| crystal | case | method | remark | result |
|---|---|---|---|---|
| IrCp adsorbed on Ir(211) | - | r2SCAN+rVV10//rev-vdW-DF2 | the same calculation in rev-vdW-DF2 missed its lab check | formation energy w.r.t. Ir(s) + CH$_4$(g) + H$_2$(g) 4.12 eV |
| CHCHCHC on the Al/Rh-terminated (110) surface of RhAl | - | optB88-vdW//rev-vdW-DF2 | the same calculation in rev-vdW-DF2 missed its lab check | formation energy relative to CH$_4$(g) and H$_2$(g) 5.32 eV |
| interstitial molecular N$_2$ in amorphous In-Ga-Zn-O with In:Ga:Zn of 2:2:1 | at a void-edge site hosting molecular N$_2$ at q = 0, neither N coordinated to a metal, E$_F$ = E$_C$, N$_2$ gas reference | HISS | a learned potential made the glass; not checked against measurements; without dispersion; one site in one model | charged-state formation energy (q = 0) 0.34 eV |
| BBB on Mo(110) | - | optB88-vdW//rev-vdW-DF2 | the same calculation in rev-vdW-DF2 missed its lab check | formation energy relative to BH$_3$(g) and H$_2$(g) -3.50 eV |
| vacant O site near the junction of SiO$_2$ with the (110) surface of Si | 2.6 Å deep in amorphous SiO$_2$ measured from interface 2, site bonded to 2 Si atoms, Fermi level at the VBM of Si, O$_2$ molecules as reservoir | r²SCAN | one site in one model; probably a metastable form; not checked against measurements | ΔH$_f$ (q = +2) 6.40 eV; ΔH$_f$ (q = +1) 7.02 eV |
| cyclo-CH(O)CH$_2$CH$_2$CHCHCH adsorption structure on Ru(10$\bar{1}$5) | - | optB88-vdW//rev-vdW-DF2 | the same calculation in rev-vdW-DF2 missed its lab check | formation energy taking H$_2$O(g), CH$_4$(g) and H$_2$(g) as reference states 4.00 eV |
| O_i in a-In-Ga-Zn-O (In:Ga:Zn = 3:2:1) | at a site where it rests at charge 0 as a peroxide ion, with O bonded to Ga at 1.97 Å, Ga at 2.02 Å, Zn at 2.15 Å, and O bonded to In at 2.18 Å, Zn at 2.24 Å, Fermi level at the conduction band minimum, against ½O2 | HISS | a learned potential made the glass; not checked against measurements, and a related check on crystals missed; one site in one model | charged-state formation energy (q = 0) 0.85 eV; charged-state formation energy (q = -2) -1.65 eV |
| adsorbed CH$_2$C(CH)CH$_2$ on Al-terminated θ-CuAl$_2$(001) | - | r2SCAN+rVV10//rev-vdW-DF2 | the same calculation in rev-vdW-DF2 missed its lab check; the surface itself rearranges | formation energy relative to CH$_4$(g) and H$_2$(g) 3.74 eV |
| oxygen vacancy near the a-HfO$_2$/a-Al$_2$O$_3$ interface | at a depth of 0.5 Å in amorphous Al$_2$O$_3$ from interface 2, with 2 Al and 1 Hf nearest neighbors, E$_F$ = E$_{VBM}$ of a-HfO$_2$, relative to molecular O$_2$ | HISS | one site in one model; a nearby site is lower; a lower state of another sort isn't counted; not converged with the cell's size; a lower structure may be missing; not checked against measurements | ΔH$_f$ (q = +2) -1.06 eV |
| F_O defect in a-In-Ga-Zn-O with a cation ratio of In:Ga:Zn = 1:2:1 | O site originally coordinated by two Ga (1.84, 1.93 Å), In (2.10 Å) and Zn (2.30 Å), E$_F$ at the CBM, referenced to ½F$_2$ and ½O$_2$ | r²SCAN | a learned potential made the glass; not checked against measurements; one site in one model | charged-state formation energy (q = +1) -0.69 eV |
| CH$_3$NCH on the Hf/N-terminated (100) surface of HfN | - | RPBE//rev-vdW-DF2 | the same calculation in rev-vdW-DF2 missed its lab check; the program warned about an electronic state | formation energy taking CH$_4$(g), NH$_3$(g) and H$_2$(g) as reference states 2.48 eV |
| atomic O adsorbed on Ru/Si-terminated CsCl-type RuSi(110) | - | rev-vdW-DF2 | this method missed its lab check | formation energy relative to H$_2$O(g) and H$_2$(g) -0.23 eV |
| substitutional F at the O site in low-density amorphous InGaZnO$_4$ (ρ = 5.24 g/cm³) | mean over sites, E$_F$ = E$_c$, versus ½F$_2$ and ½O$_2$ | r²SCAN | a learned potential made the glass; not checked against measurements | charged-state formation energy (q = +1) -0.88 eV |
| Al(N(CH3)2)(acac) adsorbed on Al/Ni-terminated NiAl(110) | acac: acetylacetonate | rev-vdW-DF2 | this method missed its lab check | E$_{form}$ (ref. Al(s), CH$_4$(g), H$_2$O(g), NH$_3$(g), H$_2$(g)) 3.13 eV |
| an interstitial O2 molecule in amorphous In-Ga oxide (In:Ga = 1:2) | at a site beside a void where it rests at charge 0 as a triplet O2 molecule, with O bonded to no metal, and O bonded to no metal, Fermi level at the conduction band minimum, against O2 gas | HISS | a learned potential made the glass; not checked against measurements, and a related check on crystals missed; without dispersion; one site in one model; includes a lasting rearrangement of the glass | charged-state formation energy (q = -2) -0.52 eV |
| BHCl adsorbed on Cu(111) | - | optB88-vdW//rev-vdW-DF2 | the same calculation in rev-vdW-DF2 missed its lab check | formation energy taking BH$_3$(g), HCl(g) and H$_2$(g) as reference states -1.36 eV |
| adsorbed TiF$_2$ on the Si-terminated (111) surface of C54-phase TiSi$_2$ at a preadsorbed Si coverage of 8.8 atoms nm⁻² | lateral cell area: 1.36 nm² | RPBE//rev-vdW-DF2 | the same calculation in rev-vdW-DF2 missed its lab check on clean surfaces | formation energy w.r.t. Ti(s) + HF(g) + H$_2$(g) -3.40 eV; adsorption energy difference from the bare surface (positive if weaker) -0.16 eV |
| atomic C adsorbed on Si-terminated CoSi2(111) precovered with 16.1 Si per nm² | lateral cell area: 1.12 nm² | optB88-vdW//rev-vdW-DF2 | the same calculation in rev-vdW-DF2 missed its lab check on clean surfaces; the surface itself rearranges | formation energy relative to CH$_4$(g) and H$_2$(g) 2.72 eV; adsorption energy difference from the bare surface (positive if weaker) -0.10 eV |
| Cl_O defect in a-In-Ga-Zn-O with a cation ratio of In:Ga:Zn = 2:1:2 | fourfold-coordinated O site, originally 1.94 Å from Ga, 1.98 and 1.99 Å from two Zn, 2.22 Å from In, Fermi level at the bottom of the conduction band, ½Cl$_2$ and ½O$_2$ as references | HSE | a learned potential made the glass; not checked against measurements; one site in one model | charged-state formation energy (q = +1) 2.05 eV |
| SiH$_3$SiHSiH$_3$ adsorbed on the Mo-precovered (19.4 nm⁻²), Si-terminated (112) surface of tetragonal MoSi$_2$ | lateral cell area: 1.24 nm² | rev-vdW-DF2 | this method missed its lab check on clean surfaces; the surface itself rearranges; a bond is so stretched that an adsorbate may be little more than its pieces; the layer rearranges into a lower form than its reference; an adsorbed state may be short-lived | formation energy relative to SiH$_4$(g) and H$_2$(g) -5.12 eV; adsorption energy difference from the bare surface (positive if weaker) -4.04 eV |
| Al(CH$_3$CH(CH$_2$)CH$_3$)(CH$_3$) adsorbate on a γ-TiAl(110) slab with a terminating Al layer | - | r2SCAN+rVV10//rev-vdW-DF2 | the same calculation in rev-vdW-DF2 missed its lab check; some starts fell apart, so it may be short-lived; the slab's lower magnetic state isn't used | formation energy w.r.t. Al(s) + CH$_4$(g) + H$_2$(g) 2.37 eV |
| interstitial F in amorphous Ga2O3 | at a site where it rests at charge -1 as a fluoride ion, with F bonded to Ga at 2.05 Å, Ga at 2.05 Å, Fermi level at the conduction band minimum, against ½F2 | DD-PBE0 | a learned potential made the glass; not checked against measurements; one site in one model | charged-state formation energy (q = -1) -3.90 eV |
| RhO(chd) adsorbed on Rh(111) | chd: 1,3-cyclohexadiene | optB88-vdW//rev-vdW-DF2 | the same calculation in rev-vdW-DF2 missed its lab check | formation energy (reference phases: Rh(s), CH$_4$(g), H$_2$O(g), H$_2$(g)) 5.80 eV |
| interstitial molecular O$_2$ in amorphous In-Ga-Zn-O with In:Ga:Zn of 2:1:3 | at a site beside a void where it rests at charge 0 as a triplet O2 molecule, with O bonded to Zn at 2.32 Å, and O bonded to Zn at 2.35 Å, Fermi level at the conduction band minimum, against O2 gas | HSE | a learned potential made the glass; not checked against measurements, and a related check on crystals missed; without dispersion; one site in one model | charged-state formation energy (q = -1) 1.14 eV; charged-state formation energy (q = -2) 0.25 eV |